Calculated properties

Calculations on the reaction C5H5* + H* → CpH (ligand's removal by adsorbed hydrogen; following CpH → C5H5* + H*) on Ru(0001) clean surface (1.01 nm² surface cell) with r2SCAN+rVV10 (remark: not checked against measurements) yield a reaction energy ΔE_r to the isolated products of 3.31 eV, a reaction energy to the adsorbed products, before desorption of 0.64 eV and an energy needed to release the adsorbed product into the gas phase of 2.66 eV. With RPBE//rev-vdW-DF2, we obtain for CH3CO* dissociation into CH3* and CO* on Mo(111) (remark: not checked against measurements) an energy of reaction with all species adsorbed separately of -0.28 eV. Calculations on the reaction SiCl4 → SiCl3* + Cl* on clean Si0.5Ge0.5(100)-p(2×2) with buckled dimers (1.22 nm² supercell) with rev-vdW-DF2//r2SCAN+rVV10 (remark: not checked against measurements; one random arrangement of the alloy) yield an energy change of reaction from isolated reactants to adsorbed products of -1.75 eV. With RPBE//rev-vdW-DF2, we obtain for the H-transfer step from adsorbed CH2CHCHCHCHCHCC to the Cu(111) surface, CH2CHCHCHCHCHCC* → CHCHCHCHCHCHCC* + H* (remark: not checked against measurements) an energy of reaction with all species adsorbed separately of 1.07 eV. With RPBE//rev-vdW-DF2, we obtain for the step Co(CH2CHCH2)* + H* ⟶ CH3CHCH2* + Co* on the Co(0001) slab (remark: this method puts whole depositions too far uphill) an energy of reaction with all species adsorbed separately of -0.01 eV. With RPBE//rev-vdW-DF2, we obtain for the reaction AlCl2* → AlCl* + Cl* on Rh(211) (remark: this method puts whole depositions too far uphill) an energy of reaction with all species adsorbed separately of -0.59 eV. Calculations on the reaction O-H* + MoO2Cl2 → O-MoO2Cl* + HCl at a full inhibitor layer of acetylacetone (enol) (bound by Hacac + OH* → C5H7O2* + H2O; 3.6 per nm²), less one molecule per cell, on OH-terminated amorphous Al2O3 (7.2 OH nm⁻²) (1.11 nm² supercell) with HSE06-D3(BJ)//r2SCAN+rVV10 (remark: not checked against measurements; one patch of a glass that a learned potential made; the slab has a lower form) yield an energy change of reaction from isolated reactants to adsorbed products of -1.03 eV and a ΔE, separated reactants → separated products of -0.91 eV. Calculations on the reaction Al(acac)Cl* → AlCl* + acac* on Al/Ni-terminated NiAl(110) (acac: acetylacetonate) with RPBE//rev-vdW-DF2 (remark: this method puts whole depositions too far uphill) yield an energy of reaction with all species adsorbed separately of 1.00 eV.